DFT results

SrAlGeH in P3m1 by HSE06 hybrid DFT => calculated least direct gap 1.79 eV
Al$_{31}$Ge$_{16}$BiS$_{16}$ in P2 by an optimally tuned hybrid with spin-orbit coupling => calculated band gap 1.46 eV
CuIn3P2Te2 in P-4m2 by HSE06 hybrid DFT => calculated least direct gap 0.80 eV
Ca$_2$W$_3$O$_8$ in Cm by r²SCAN+U => shear modulus 61 GPa, Young's modulus 161 GPa
MgPtSi in Pnma, compare: mixture by DFT (PBEsol) => band gap in PBEsol 0.00 eV; vs experiment: MgPtSi (phase not stated): band gap = 0 eV (a metal, no gap)
CaSnSiO$_5$ in C2/c by r²SCAN+rVV10 => net moment 0.00 μB/atom
Ba$_2$N in R$\bar{3}$m, neutral N-site vacancy, N-rich by r2SCAN meta-GGA => defect formation energy 2.31 eV
HgBeSi$_2$N$_4$ in I$\bar{4}$ by r2SCAN meta-GGA => shear modulus 116 GPa, Young's modulus 291 GPa